| Crystal | System | Functional | Remark | log₁₀ D_q (cm² s⁻¹), q = +1, at 100 °C | log₁₀ D_q (cm² s⁻¹), q = +1, at 200 °C | log₁₀ D_q (cm² s⁻¹), q = +1, at 300 °C | log₁₀ D_q (cm² s⁻¹), q = +1, at 400 °C |
|---|---|---|---|---|---|---|---|
| hydrogen interstitial in a-InGaZnO4 | number of atoms: 168, sample index: 7 | DD-PBE0 + transition-state theory with r²SCAN prefactors | a learned potential made the glass; the activation energy is too high, to judge by measurements | -17.6 | -14.2 | -12.0 | -10.5 |